Computed values

compound & space group & case & theory & remark & result \\
\hline
Mg2TiO4 & Pbam, no. 55 & - & r2SCAN shifted to the HSE06 gap & - & optical absorption edge at 10 μm⁻¹ (direct transitions only) 5.29 eV \\
CoRhIr & Imm2 & 193Ir Mössbauer spectrum & r2SCAN & - & Ir quadrupole splitting -0.74 mm/s; electric field gradient V_zz at Ir -4.34 ×10²¹ V/m²; Ir quadrupolar asymmetry parameter η_Q 0.81 \\
NbRu2Au & P4/mmm, no. 123 & - & r2SCAN & - & Ru quadrupolar asymmetry parameter η_Q 0.39 \\
RbSb2Se4 & P-1, no. 2 & - & r2SCAN + spin-orbit coupling & The undoped crystal's own electrons and holes change the coefficient by 10 μV/K or more up to 10¹⁸ per cm³ at 900 K, and the second set's often at heavier doping and lower temperature too. Those values hang on the gap, and on giving electrons and holes the same relaxation time. r2SCAN usually makes a gap too narrow. HSE06 gives these bands a gap of 1.56 eV & intrinsic thermopower along the third most conductive direction at 600 K -19 μV K⁻¹; intrinsic thermopower along the third most conductive direction at 900 K -17 μV K⁻¹ \\
YScAgAu & P4mm, no. 99 & Mössbauer signal from 197Au nuclei & r2SCAN & - & Au quadrupole splitting -1.10 mm/s; electric field gradient V_zz at Au -10.4 ×10²¹ V/m²; Au quadrupolar asymmetry parameter η_Q 0.00 \\
CrPdP & P-62m, no. 189 & - & r2SCAN + spin-orbit coupling & - & orbital moment μ_L of Cr for spins parallel to the c axis -0.005 μ_B; orbital moment μ_L of Cr for spins parallel to the a axis -0.013 μ_B; orbital moment μ_L of Pd for spins parallel to the a axis 0.009 μ_B \\
LiVO2(TeO3) & P2_12_12_1, no. 19 & Mo-on-vanadium substitution (Mo_V), in the growth that favours it most & r2SCAN with HSE06 band edges & further charges may be stable & formation energy ΔE_f with the Fermi level at the center of the bandgap -0.08 eV \\
Sc5Ni2Au & I4/mcm & - & r2SCAN & - & electric field gradient V_zz at Au 6.58 ×10²¹ V/m²; Au quadrupolar asymmetry parameter η_Q 0.00 \\
Na2PbVCl6 & R3, no. 146 & - & r2SCAN + spin-orbit coupling & - & orbital moment μ_L of Pb for spins parallel to the c axis -0.008 μ_B; orbital moment μ_L of Pb for spins parallel to the a axis -0.009 μ_B \\
I41md NbAs(001) on R3c ZnSnO3(11-20) & - & - & r2SCAN+rVV10 & this method failed a lab check: work of separation & ideal work of separation 1.91 J/m^2 \\
MgSO4·H2O & C2/c, no. 15 & Cu-on-Mg substitution (CuMg), in the growth that favours it most & r2SCAN with HSE06 band edges & - & formation energy E_f of the defect with charge +1 for a Fermi level at the top of the valence band -1.10 eV; formation energy E_f of the defect with charge 0 for a Fermi level at the top of the valence band 0.08 eV \\
amorphous Al0.9Zr0.1O1.33N0.15 on top of GaN & - & - & r2SCAN & a learned potential made the glass & insulator mass density ρ 3.361 g/cm^3; gate dielectric optical permittivity ε_opt 3.126 \\